Compound, Space group, Case, Theory, Remark, Result
hydroxylated α-Al₂O₃(0001) surface with 15.3 nm⁻² of bridging OH, -, "reaction O-H* + Ge(NMe2)4 → O-Ge(NMe2)3* + HNMe2 (first ligand exchange), 1.37 nm² cell", r2SCAN+rVV10, -, "highest occupied level of the slab (before the step, relative to vacuum) -5.56 eV; lowest unoccupied level of the slab (before the step, relative to vacuum) -0.60 eV; highest occupied level of the slab (after the step, with any gaseous product gone, relative to vacuum) -4.64 eV; lowest unoccupied level of the slab (after the step, with any gaseous product gone, relative to vacuum) -0.62 eV"
β-Si₃N₄(0001) with surface densities of 6.0 nm⁻² for NH₂ and 6.0 nm⁻² for NH, -, "band of the Si-C stretch of CH3 bonded to Si (mixed with the symmetric Si-N stretch of NH bonded to two Si; one mode per cell) at the reacting site after the step N-H* + SiMe3Cl → N-SiMe3* + HCl, 1.5 nm² cell", r2SCAN+rVV10, "such values missed their lab check in r2SCAN+rVV10; the product may have lower forms; less sure, as it couples to atoms that were held", harmonic wavenumber 704 cm-1
free-standing (111) slab of cubic (Fm-3m) HfO₂ with 5 cation layers, -, with 1 HF taken up on each face per 44 Å² cell, r2SCAN+rVV10, "not checked against measurements; the film left that phase as it relaxed, and what it became depends on the search", "change from the bulk in the spacing between cation layers 1 and 2 (counted from the surface, mean of both faces) 1.4 %; change from the bulk in the spacing between cation layers 2 and 3 (counted from the surface, mean of both faces) 1.7 %"
"amorphous multicomponent oxide with In, Ga and Zn cations in a mole ratio of 2:1:3", -, "O atom (of a hydroxyl; neighbours Zn at 2.06 Å (which has 4 O), In at 2.08 Å (5 O), Zn at 2.14 Å (5 O); H at 1.037 Å; 1.04 Å from the defect) at interstitial H (charge +1; as a hydroxyl; nearest metals In at 2.4 Å, Zn at 2.4 Å, Zn at 2.5 Å, Zn at 2.6 Å and Zn at 2.7 Å)", r2SCAN with half a core hole, such values missed their lab check; a learned potential made the glass, shift of the onset of the O K-edge absorption (relative to the same atom without the defect) 1.17 eV; shift of the centroid of the O K-edge absorption (relative to the same atom without the defect) 1.54 eV
"tetragonal SrTiO₃(001) with TiO₂ termination, initially bare, after exchange of 5.0 O/nm², each for 2 Br", -, 1.21 nm² cell, HSE06//r2SCAN+rVV10, "a rebuilt layer, which a real surface needn't reach", highest occupied level of the slab's upper half (relative to vacuum) -7.15 eV; lowest unoccupied level of the slab's upper half (relative to vacuum) -4.48 eV
β-Ga2O3, C2/m, "Nb on Ga's site, charge +1, spin 1/2, on the Ga site with 6 O at a mean 2.00 Å, about Cs symmetry, nucleus: Ga with 4 O at 1.82 to 1.88 Å, 3.49 Å from the atom with the most spin, mean of 2 alike", DD-PBE0 on HSE06 geometries, "rough, as it's sensitive to the k-mesh; the isotropic part lacks core polarization", isotropic ⁶⁹Ga hyperfine coupling a 13.2 MHz; axial ⁶⁹Ga hyperfine coupling b (A∥ = a + 2b) 0.71 MHz
"V,N-codoped monoclinic ZrO₂ (P21/c) with V on 3.12% of cation sites and N on 1.56% of anion sites", -, "stress-free, one quasi-random Zr31VO63N cell", r²SCAN, -, mean static permittivity (at fixed strain) 20.7; lowest principal static permittivity (at fixed strain) 17.4; middle principal static permittivity (at fixed strain) 21.8; highest principal static permittivity (at fixed strain) 22.8
hydroxylated hexagonal La₂O₃(0001) at a coverage of 10.0 OH per nm², -, "band of the La-O stretch of O bonded to Hf and three La (mixed with the La-O stretch of OH bonded to three La; the lower in wavenumber of 2 such; one mode per cell) at the reacting site after the step O-H* + O-HfCl3* → (O)2HfCl2* + HCl (earlier: HfCl4 binds at O-H and loses Cl as HCl), 1.2 nm² cell", r2SCAN+rVV10, "not checked against measurements; one of several forms of this termination; the product may have lower forms; less sure, as it couples to atoms that were held", "infrared intensity (per cell, field normal to the surface) 0.8 km/mol"